Simulation summary

Task: estimate the MEAM (force field) result for the (001) Fe surface (Fm-3m) (11.9 Å thick).
Answer: surface energy σ 2.4 J/m2
As measured, Fe (δ, Im-3m) has a mean surface energy of 1.91 J/m² (at melting point, in argon, zero creep).

Q: What does r²SCAN give for the (10-10) surface of InAlAs2 (P-3m1) (6.7 Å film)?
A: The electron work function is 5.2 eV.

Q: What does MACE-MPA-0 (machine-learned potential) give for substitutional In on the Tl site (In_Tl) in LiPd2Tl (I4/mmm) (site fraction 1/8)?
A: The substitution energy E_sub is -0.8 eV.

Task: estimate the r²SCAN result for substitutional Nb on the W site (Nb_W) in C15 W2Zr (site fraction 1/16).
Answer: a-axis lattice constant 7.648 Å, mean distance between the dopant and its 6 nearest neighbours 2.726 Å and lattice volume change on a per-atom basis 0.498 %